Computed values

Compound	Space group	Method	Remark	Total magnetic moment per atom [μB/atom]
orthorhombic Mn2FeOF5	Pmn2_1, No. 31	r2SCAN+U	-	0.00
orthorhombic SrLaRu4As4	Cmmm, No. 65	r²SCAN	-	0.00
LiAlP2	C2221	r2SCANh	-	0.00
monoclinic NdTaO4	P2_1/c, No. 14	r2SCAN+rVV10	4f moments left out	0.00
orthorhombic GdGa4	Imma, No. 74	r²SCAN	-	0.00
orthorhombic KSrSb	Pnma, No. 62	r2SCAN+rVV10	-	0.00
rhombohedral LaCuO3	R-3c, No. 167	GGA-PBE	-	0.00
orthorhombic C2H2N2Se	Cmcm, No. 63	r2SCAN+D4	-	0.00